When interstitial O near the interface of amorphous Al2O3 on bixbyite In2O3(001) (1.9 Å into the amorphous Al2O3 from interface 2, bonded to 2 Al + 1 In at charge +2, bonded to 4 Al at charge -2) is calculated with HSE06 (remark: one site in one model; shallow levels aren't counted; the defect moves or rebonds away from this site; its depth differs with its charge; a lower state of another sort isn't counted), the stable charge with the Fermi level at the VBM of bixbyite In2O3 is 2 e and the stable charge with the Fermi level at the CBM of bixbyite In2O3 is -2 e.